According to SevenNet-l3i5 (machine-learned potential), BaCuF4 (No. 127) has a bulk modulus B0 of 55 GPa.
According to DFT-PBEsol, Sc2InAlN4 (R-3m) has a bulk modulus B0 of 213 GPa.
At the PET-MAD-S 1.6 (machine-learned potential) level, HfTaW2Mo4 (No. 123) shows a bulk modulus B0 of 193 GPa.
At the PET-OMat-S (machine-learned potential) level, YRhNi (No. 74) shows a bulk modulus B0 of 130 GPa.
At the MACE-MPA-0+D3(BJ) (machine-learned potential) level, Li3TaSSe3 (No. 160) shows a bulk modulus B0 of 13 GPa.
According to PET-OMAD-S (machine-learned potential), Ga5P3As2 (Imm2) has a bulk modulus B0 of 72 GPa.
According to PET-OMat-S (machine-learned potential), RbRhTe2 (No. 166) has a bulk modulus B0 of 41 GPa.
At the PET-OMAD-S+D3(BJ) (machine-learned potential) level, InGa3Sb4Se4 (No. 8) shows a bulk modulus B0 of 28 GPa.
At the DFT-HSE06 level, ordered Hf0.5Zr1.5P (No. 107) shows a bulk modulus B0 of 140 GPa.
According to MACE-MPA-0 (machine-learned potential), VCoSi (No. 189) has a bulk modulus B0 of 198 GPa.
At the SevenNet-l3i5 (machine-learned potential) level, Ga4N2PSb (No. 8) shows a bulk modulus B0 of 45 GPa.
According to rVV10, Sr2CdI6 (No. 162) has a bulk modulus B0 of 15 GPa.
According to PBEsol+D3(BJ), Ca2H2BrI (P4mm) (remark: doubtful: it relaxed to a cell whose proportions differ from the given one's by over 8%) has a bulk modulus B0 of 41 GPa.
According to DFT (LDA), NbRhIr2 (No. 123) has a bulk modulus B0 of 340 GPa.
At the DFT-PBEsol level, ReIr5 (No. 65) shows a bulk modulus B0 of 387 GPa.
At the PET-OMAD-S (machine-learned potential) level, Pt4AlGe3 (No. 6) shows a bulk modulus B0 of 158 GPa.